compound  system  functional  remark  core-level C 1s binding energy (from the vacuum level of the adsorbate-free surface, calibrated to one measured line) [eV]
α-cristobalite SiO2 (101) with a trimethylsiloxy grafting density of 2.4 nm⁻² and a surface OH density of 2.4 nm⁻²  C atom (bonded to H, O and 2 C) of intact adsorbed AlMe2(OiPr), surface concentration Γ = 0.61 nm⁻²  PBEsol ΔSCF on r2SCAN+rVV10 geometries  its lab check passed, but had no case like this; one of several forms of this termination  290.38